r²SCAN predicts that Mn14CoGe [Pm-3m] has a ρ$_{calc}$ of 6.48 g/cm³, an energy above the convex hull of competing phases of 57 meV per atom, a cohesive energy of the solid of 3.39 eV/atom and a DOS at E$_{F}$ of 0.67 per eV per atom.